Simulation summary

Crystal & Space group & Functional & Result \\
\hline
Li$_{2}$PHSe$_{4}$ & Pmn2$_{1}$, No. 31 & r2SCAN+SOC & valence-band spin splitting 0.00 meV; linear spin-splitting coefficient for holes 0.11 eV Å; conduction-band spin splitting 0.00 meV \\
Rb$_{5}$TlF$_{6}$ & C2/m, No. 12 & r2SCAN+SOC & valence-band spin splitting 0.00 meV; linear spin-splitting coefficient for holes 0.00 eV Å; conduction-band spin splitting 0.00 meV; SOC-induced spin-splitting parameter α (conduction band) 0.00 eV Å \\
C$_{2}$H$_{8}$CaN$_{8}$O$_{6}$ & C2/c, No. 15 & r2SCAN+SOC & valence-band spin splitting 0.00 meV; linear spin-splitting coefficient for holes 0.00 eV Å; conduction-band spin splitting 0.00 meV; SOC-induced spin-splitting parameter α (conduction band) 0.00 eV Å \\
K$_{3}$Hg$_{2}$ZnF$_{9}$ & P$\bar{3}$m1, No. 164 & r2SCAN+SOC & valence-band spin splitting 0.00 meV; linear spin-splitting coefficient for holes 0.00 eV Å; conduction-band spin splitting 0.00 meV; SOC-induced spin-splitting parameter α (conduction band) 0.00 eV Å \\